Calculated properties

compound & symmetry & case & experiment & functional & remark & result \\
\hline
Ga₃AlN₄ & P3m1, No. 156 & - & - & PBE & - & lowest ω_opt(Γ) (< 0 if imaginary) 108.5 1/cm; mean clamped-ion dielectric constant 5.546; n_∞ (orientational average) 2.355; birefringence (n_e − n_o) 0.036 \\
Ta4VC5 & R-3m & +2% biaxial strain in the (0001) plane, other dimensions held & - & PBE & - & density of electronic states g(E) within roughly 0.2 eV on either side of the Fermi level 0.415 states/eV per atom; strain energy per atom 18.89 meV per atom; half-trace of the in-plane stress tensor (compression negative) 13.38 GPa \\
Mo4Se7Te & Cm & -1% uniaxial strain along [001] & - & GFN1-xTB (tight binding) & - & conduction-band effective mass 0.86 m0 \\
Ca₂TiSnO₆ & P4/mmm, No. 123 & under 6 GPa & - & r2SCAN & - & calculated smallest valence-to-conduction band gap at the same k-point 3.007 eV \\
rock-salt LiCl & Fm-3m & +2.4% biaxial strain in the (110) plane, other dimensions held & - & PBEsol & - & average nearest-neighbor distance 2.561 angstrom; minimum first-shell coordination distance d_min of Li 2.561 angstrom; d_max from Li to its first coordination shell 2.591 angstrom \\
hcp Sc & P63/mmc & - & - & PBE+SOC & - & density of electronic states g(E) within roughly 0.2 eV on either side of the Fermi level 1.936 states/eV per atom; ⟨v_F⟩ 2.361 10⁵ m/s \\
KTaO3 & Pm-3m & - & a = 3.989 Å (perovskite, cubic, 298 K), density = 7.012 g/cm³ (cubic perovskite) & PBEsol & - & cell parameter a 3.990 angstrom; D_calc 7.006 g/cm^3; average nearest-neighbor distance 2.160 angstrom; minimum first-shell coordination distance d_min of O 1.995 angstrom; d_max from O to its first coordination shell 1.995 angstrom \\
Ag & - & - & bulk modulus = 103 GPa (fcc, polycrystal) & GFN1-xTB (tight binding) & - & bulk modulus B_0 113 GPa \\
PtPdGeSi & Pm, No. 6 & +3% (010) biaxial strain & - & PBE & - & calculated VBM–CBM gap 0.00 eV \\
rutile TiO₂ & - & - & formation enthalpy = -944 kJ/mol, or -3.261 eV/atom (rutile, 298 K) & r2SCAN & doubtful: it includes the strain energy of another functional's geometry & formation energy from the elements -3.36 eV atom⁻¹ \\
Ge₂Ga₂Te₅ & P3̄m1, No. 164 & - & - & SCAN & doubtful: it includes the strain energy of another functional's geometry & formation energy from the elements -0.10 eV atom⁻¹ \\
Si₃CGe₂ & P3m1, No. 156 & -1.5% (0001) biaxial strain & - & GFN1-xTB (tight binding) & - & density of electronic states g(E) within roughly 0.2 eV on either side of the Fermi level 0.106 states/eV per atom; strain energy per atom 4.562 meV per atom; half-trace of the in-plane stress tensor (compression negative) -2.539 GPa \\
PdNi₅Al₆ & C2/m, No. 12 & +0.75% (010) biaxial strain & - & SevenNet-l3i5 (machine-learned potential) & - & atomic volume 12.5 Å^3/atom \\
Ba₃Hf₂TiO₉ & P4/mmm, No. 123 & - & - & r2SCAN & doubtful & harmonic average of the effective mass of holes over crystal directions 1.281 m0 \\
TaSbO₅ & P2/m, No. 10 & - & - & SevenNet-l3i5+D3(BJ) (machine-learned potential) & - & Hill-averaged shear modulus G_H 64.77 GPa; Young's modulus E in the Hill approximation 170.7 GPa \\
In₄GaP₄As & Imm2, No. 44 & - & - & GFN1-xTB (tight binding) & - & bulk modulus B_0 67 GPa \\
LiBiPb2O6 & P4/mmm & - & - & r2SCAN & - & atomic volume 14.7 Å^3/atom \\
Ba2FeNbO6 & P4/mmm & +1% biaxial strain in the (001) plane & - & PBEsol & - & relative change in the (001) interplanar spacing -1.038 % \\
InS & P63mc & - & - & WC & doubtful & density of states at the Fermi level 0.349 states/eV per atom \\
Mo₃ReS₈ & P6̄m2, No. 187 & under uniaxial strain of -3% in the [11̄00] direction & - & LDA & - & density of electronic states g(E) within roughly 0.4 eV on either side of the Fermi level 0.238 states/eV per atom \\
Al₂GaNP₂ & P3m1, No. 156 & under 1.5 GPa & - & RPBE & - & atomic volume 17.8 Å^3/atom \\
NdIr₃B₂ & P6/mmm, No. 191 & uniaxial [112̄0] strain of +2.4%, laterally clamped & - & LDA & - & density of electronic states g(E) within roughly 0.2 eV on either side of the Fermi level 1.959 states/eV per atom; spin polarization near the Fermi level 91.81 %; max. atomic spin moment m_s 3.282 μ_B \\
B₂NAs & R3m, No. 160 & - & - & MACE-MPA-0 (machine-learned potential) & - & atomic volume 10.0 Å^3/atom \\
MgCdZn8Se10 & P3m1 & +1.5% biaxial strain in the (10-10) plane & - & PBEsol & - & atomic volume 23.6 Å^3/atom \\
GaAl2P2As & Imm2 & +3% shear strain between [001] and [100] & - & CHGNet 0.3.0+D3(BJ) (machine-learned potential) & - & lowest ω_opt(Γ) (< 0 if imaginary) 63.14 1/cm \\
CoNiSi₄ & P4/mmm, No. 123 & +3% (001) biaxial strain & - & GFN1-xTB (tight binding) & - & strain energy per atom 10.53 meV per atom; half-trace of the in-plane stress tensor (compression negative) 4.069 GPa \\
Ag₂AuCl₃ & P3̄m1, No. 164 & - & - & PET-OMat-S (machine-learned potential) & - & atomic volume 22.0 Å^3/atom \\
MoSTe & P6₃mc, No. 186 & - & - & PBE+D3(BJ) & - & formation energy from the elements -0.60 eV atom⁻¹ \\
Sn₅Ge₄Si & Cm, No. 8 & - & - & LDA & - & lowest ω_opt(Γ) (< 0 if imaginary) 44.09 1/cm \\
La₃SnVO₈ & Cmcm, No. 63 & - & - & PBE+U & - & atomic volume 16.1 Å^3/atom \\
NbTiN₂ & P6̄m2, No. 187 & - & - & rSCAN & - & density of electronic states g(E) within roughly 0.2 eV on either side of the Fermi level 0.456 states/eV per atom; ⟨v_F⟩ 3.647 10⁵ m/s \\
W₄S₃Se₅ & P3m1, No. 156 & - & - & PET-OMat-S+D3(BJ) (machine-learned potential) & - & atomic volume 19.0 Å^3/atom \\